First-principles data

formula	symmetry	functional	spontaneous magnetization [T]	spin polarisation P(E<sub>F</sub>) [%]
U2Ti3Si4	P21/c	r²SCAN	0.035	1
Rb<sub>2</sub>NaZnAs<sub>2</sub>	Ibam, orthorhombic	r²SCAN+rVV10	0.055	-32